First-principles data

B6 Ca3 Ir8 [Fmmm]; DFT-r2SCAN; imaginary part of the dielectric constant due to interband transitions at 0.5 eV: 31; imaginary part of the dielectric constant due to interband transitions at 0.75 eV: 23; imaginary part of the dielectric constant due to interband transitions at 1 eV: 22; imaginary part of the dielectric constant due to interband transitions at 1.25 eV: 20; imaginary part of the dielectric constant due to interband transitions at 1.5 eV: 21; imaginary part of the dielectric constant due to interband transitions at 2 eV: 19
Rh2 Si1 Zr1 [Cmcm]; DFT-r2SCAN; imaginary part of the dielectric constant due to interband transitions at 3 eV: 16; imaginary part of the dielectric constant due to interband transitions at 5 eV: 9.1
Sc3Hf3TiN8 [R-3m]; DFT-r2SCAN; imaginary part of the dielectric constant due to interband transitions at 0.5 eV: 0.99; imaginary part of the dielectric constant due to interband transitions at 0.75 eV: 0.28; imaginary part of the dielectric constant due to interband transitions at 1 eV: 0.18; imaginary part of the dielectric constant due to interband transitions at 1.25 eV: 1.8; imaginary part of the dielectric constant due to interband transitions at 1.5 eV: 0.89; imaginary part of the dielectric constant due to interband transitions at 2 eV: 0.52
Rb2HgBr [Cmcm]; r2SCAN+rVV10; imaginary part of the dielectric constant due to interband transitions at 3 eV: 0.52; imaginary part of the dielectric constant due to interband transitions at 5 eV: 1.2
LaCu4Ga8 [I4/mmm]; DFT-r2SCAN; imaginary part of the dielectric constant due to interband transitions at 3 eV: 16; imaginary part of the dielectric constant due to interband transitions at 5 eV: 7.9
Pr1 Ru1 Sn1 [Pnma]; DFT-r2SCAN; imaginary part of the dielectric constant due to interband transitions at 0.5 eV: 36; imaginary part of the dielectric constant due to interband transitions at 0.75 eV: 27; imaginary part of the dielectric constant due to interband transitions at 1 eV: 25; imaginary part of the dielectric constant due to interband transitions at 1.25 eV: 27; imaginary part of the dielectric constant due to interband transitions at 1.5 eV: 26; imaginary part of the dielectric constant due to interband transitions at 2 eV: 16
ordered Sn₀.₂₅Ge₀.₇₅ [P4̄m2]; DFT-r2SCAN; imaginary part of the dielectric constant due to interband transitions at 0.5 eV: 3.7; imaginary part of the dielectric constant due to interband transitions at 0.75 eV: 5.1; imaginary part of the dielectric constant due to interband transitions at 1 eV: 5.7; imaginary part of the dielectric constant due to interband transitions at 1.25 eV: 9.7; imaginary part of the dielectric constant due to interband transitions at 1.5 eV: 15; imaginary part of the dielectric constant due to interband transitions at 2 eV: 14
ThCo [Cmcm]; DFT-r2SCAN; imaginary part of the dielectric constant due to interband transitions at 3 eV: 20; imaginary part of the dielectric constant due to interband transitions at 5 eV: 11
SrTiPt2Zn [I-4m2]; DFT-r2SCAN; imaginary part of the dielectric constant due to interband transitions at 0.5 eV: 60; imaginary part of the dielectric constant due to interband transitions at 0.75 eV: 36; imaginary part of the dielectric constant due to interband transitions at 1 eV: 28; imaginary part of the dielectric constant due to interband transitions at 1.25 eV: 13; imaginary part of the dielectric constant due to interband transitions at 1.5 eV: 16; imaginary part of the dielectric constant due to interband transitions at 2 eV: 16
Am2 O2 Se1 [P3̄m1]; DFT-r2SCAN; imaginary part of the dielectric constant due to interband transitions at 0.5 eV: 15; imaginary part of the dielectric constant due to interband transitions at 0.75 eV: 10; imaginary part of the dielectric constant due to interband transitions at 1 eV: 10; imaginary part of the dielectric constant due to interband transitions at 1.25 eV: 4.8; imaginary part of the dielectric constant due to interband transitions at 1.5 eV: 3.5; imaginary part of the dielectric constant due to interband transitions at 2 eV: 0.08
Cr1 Ni7 [Fm3̄m]; DFT-r2SCAN; imaginary part of the dielectric constant due to interband transitions at 0.5 eV: 102; imaginary part of the dielectric constant due to interband transitions at 0.75 eV: 60; imaginary part of the dielectric constant due to interband transitions at 1 eV: 49; imaginary part of the dielectric constant due to interband transitions at 1.25 eV: 35; imaginary part of the dielectric constant due to interband transitions at 1.5 eV: 27; imaginary part of the dielectric constant due to interband transitions at 2 eV: 19
Al5 Cu6 La1 [Fddd]; DFT-r2SCAN; imaginary part of the dielectric constant due to interband transitions at 0.5 eV: 57; imaginary part of the dielectric constant due to interband transitions at 0.75 eV: 47; imaginary part of the dielectric constant due to interband transitions at 1 eV: 45; imaginary part of the dielectric constant due to interband transitions at 1.25 eV: 40; imaginary part of the dielectric constant due to interband transitions at 1.5 eV: 34; imaginary part of the dielectric constant due to interband transitions at 2 eV: 28
Au2 Pd3 Y1 [Cmmm]; DFT-r2SCAN; imaginary part of the dielectric constant due to interband transitions at 3 eV: 13; imaginary part of the dielectric constant due to interband transitions at 5 eV: 8.1
Ba3 Mg2 Sn9 [Immm]; DFT-r2SCAN; imaginary part of the dielectric constant due to interband transitions at 3 eV: 18; imaginary part of the dielectric constant due to interband transitions at 5 eV: 4.3
La2 Mg1 Sn1 [P4/mmm]; DFT-r2SCAN; imaginary part of the dielectric constant due to interband transitions at 3 eV: 11; imaginary part of the dielectric constant due to interband transitions at 5 eV: 7.3
Ba3 Pt3 Zn8 [Immm]; DFT-r2SCAN; imaginary part of the dielectric constant due to interband transitions at 0.5 eV: 68; imaginary part of the dielectric constant due to interband transitions at 0.75 eV: 46; imaginary part of the dielectric constant due to interband transitions at 1 eV: 27; imaginary part of the dielectric constant due to interband transitions at 1.25 eV: 20; imaginary part of the dielectric constant due to interband transitions at 1.5 eV: 16; imaginary part of the dielectric constant due to interband transitions at 2 eV: 13